Simulation summary

At the r2SCAN level, lanthanum nickel oxide (La3NiO) (space group No. 62) (spin-orbit: if heavy) shows an electrical resistivity due to phonon scattering at 300 K in the direction of highest conductivity (r²SCAN plus any spin-orbit coupling correction) of 134.16 uOhm cm, a ratio of worst-direction to best-direction resistivity in r2SCAN, after any SOC correction of 1.50, a phonon-limited resistivity at 77 K from the Ziman formula (r2SCAN, including any spin-orbit correction) of 35.66 uOhm cm, a phonon-limited TCR at 300 K (r2SCAN, including any SOC correction) of 0.344 % per K, an electron Drude lifetime τD at T = 300 K from r2SCAN, with spin–orbit correction if any of 7.5 fs and a plasma frequency ωp (r²SCAN, with any spin-orbit correction) of 1.98 eV.
At the r²SCAN+rVV10 level, SnSbSe (space group P3m1) shows a net spin moment of 0.00 μB/atom.
According to r2SCAN, scheelite-type lead tungstate (213) has a surface energy per unit area of 0.35 J/m².
According to r²SCAN+rVV10, K2MoO2F4 (010) (space group No. 8) has a surface energy per unit area of 0.48 J/m².